Simulation summary

When FrHg3F9 (space group #191) is calculated with DFT (r2SCAN), the colour CIELAB (L*) is 48, the colour CIELAB (a*) is 16, the colour CIELAB (b*) is 33 and the colour CIELAB (C*) is 37.
We ran DFT (r2SCAN) on Ba2SnSbO6 (space group Fm-3m) and found that its colour CIELAB (L*) is 18, its colour CIELAB (a*) is 29, its colour CIELAB (b*) is -11 and its colour CIELAB (C*) is 31.